| crystal | symmetry | system | theory | remark | binding energy to the dislocation (positive = attractive) at a Fermi level 0.34 eV above the VBM [eV] | binding energy to the dislocation (positive = attractive) at a Fermi level 2.18 eV above the VBM [eV] |
|---|---|---|---|---|---|---|
| cubic silicon carbide | F$\bar{4}$3m, cubic | substitutional F on the C site at the Si core of the Lomer edge dislocation, Burgers vector 1/2⟨110⟩, line along ⟨110⟩, glide plane (001), core structure: 5/7 ring, one defect per 12.3 Å of line | HSE06 on r2SCAN geometries | the same calculation in r2SCAN missed its lab check in Si; the crystal between the cell's cores is strongly sheared | 2.77 | 3.66 |